First-principles data

[DFT (r2SCAN)] PdAu12Ag3 in P4/mmm, neutral Pd interstitial, 32-atom cell: maximum host-atom displacement = 0.994 Å
[DFT (r2SCAN)] Sc3ZnAl3Ge2 in P31m, neutral Al interstitial, 27-atom cell: maximum host-atom displacement = 2.155 Å
[DFT (PBEsol)] La2ScFeO6 in P-1, neutral O interstitial, 30-atom cell (remark: not the ground state): maximum host-atom displacement = 0.812 Å
[hybrid DFT (HSE06)] ordered Mg1.5Zn0.5SnO4 in No. 44, neutral Mg interstitial (Mg_i), supercell of 28 atoms: maximum host-atom displacement = 2.679 Å
[DFT (PBEsol)] BaNpP2O8 in No. 15, neutral Ba vacancy (V_Ba), supercell of 48 atoms: maximum host-atom displacement = 0.139 Å
[DFT (r2SCAN)] tantalum pentoxide in No. 65, neutral interstitial Ti (Ti_i), supercell of 28 atoms: maximum host-atom displacement = 1.349 Å
[DFT (r2SCAN)] Ca2Zn7Ga in No. 115, neutral Ga interstitial (Ga_i), supercell of 30 atoms: maximum host-atom displacement = 2.043 Å
[DFT (r2SCAN)] ordered HfSb0.5As0.25P0.25 in No. 164, neutral As interstitial (As_i), supercell of 32 atoms: maximum host-atom displacement = 0.446 Å
[DFT (r2SCAN)] K3BiAs6Se12 in No. 147, neutral K interstitial (K_i), supercell of 44 atoms: maximum host-atom displacement = 1.765 Å
[DFT (PBEsol)] Cs2CaSe2 in No. 15, neutral interstitial O (O_i), supercell of 30 atoms: maximum host-atom displacement = 0.383 Å
[r2SCAN+D3(BJ)] ordered HfSe0.5Te1.5 in No. 164, neutral Hf interstitial (Hf_i), supercell of 36 atoms: maximum host-atom displacement = 0.171 Å
[DFT (r2SCAN)] BaMg7Al5 in No. 8, neutral Al interstitial (Al_i), supercell of 26 atoms: maximum host-atom displacement = 1.983 Å